First-principles data

Ru(CO)$_{4}$ on O-precovered Ru(0001) (5.0 O/nm²) (periodic surface cell of 1.59 square nanometres) was studied in optB88-vdW//rev-vdW-DF2 (remark: the same calculation in rev-vdW-DF2 missed its lab check on clean surfaces; a ligand is bound by another atom than usual; an adsorbed state may be short-lived; it may split as it lands; the clean surface's cell may differ in width), where its change in adsorption energy from the clean surface (positive if weaker) equals 0.61 eV.